Computed values

Within MACE-MPA-0 (machine-learned potential), WCu₂Al [P4mm] is found to have a ΔE_f of 0.02 eV per atom.
Within TM, Ca3ZnAl3Ga2 [P-62m] (remark: doubtful: it includes the strain energy of another functional's geometry) is found to have a ΔE_f of -0.34 eV per atom.
Within HSE06, TiTa₅Pt₂ [P4̄m2] (remark: doubtful: it includes the strain energy of another functional's geometry) is found to have a ΔE_f of -0.58 eV per atom.
ZrSn₃S₆Se₂ [C2/m] was studied in r2SCAN, where its ΔE_f equals -0.75 eV per atom.
Pd5In [Cmmm] was studied in HSE06, where its ΔE_f equals -0.45 eV per atom.
HfZrNi₄B₄ [Cmmm] was studied in LDA (remark: doubtful: it includes the strain energy of another functional's geometry), where its ΔE_f equals -0.71 eV per atom.
Rb₂ZrF₄Cl₂ [C2/m] was studied in PBEsol, where its ΔE_f equals -2.95 eV per atom.
Sc₂RuAl [Fm3̄m] was studied in PET-OMat-S (machine-learned potential), where its ΔE_f equals -0.52 eV per atom.
Within vdW-DF-cx, SrCaSb4 [P-1] is found to have a ΔE_f of -0.73 eV per atom.
Within rVV10, RbKLiP [P6₃mc] (remark: doubtful: it relaxed to a cell whose proportions differ from the given one's by over 8%) is found to have a ΔE_f of -0.37 eV per atom.
HgSc₂SeTe₃ [P1] was studied in PBEsol, where its ΔE_f equals -0.75 eV per atom.
Mg2ZnS2Te [Cmc21] was studied in PBEsol, where its ΔE_f equals -1.03 eV per atom.
Within r2SCAN, KAuS [Pnma] is found to have a ΔE_f of -0.88 eV per atom.
Within MACE-MPA-0 (machine-learned potential), Cd₂BeZnS₂Se₂ [Pm] is found to have a ΔE_f of -0.69 eV per atom.
LiK₂BiCl₆ [R3] was studied in r2SCAN, where its ΔE_f equals -1.80 eV per atom.
As measured, Cr3Si (Pm-3n) has a formation enthalpy of -30 kcal/mol, or -0.325 eV/atom (298 K). Cr₃Si (trichromium silicide) [Fm3̄m] was studied in RPA@PBEsol (remark: doubtful: it includes the strain energy of another functional's geometry), where its ΔE_f equals -0.12 eV per atom.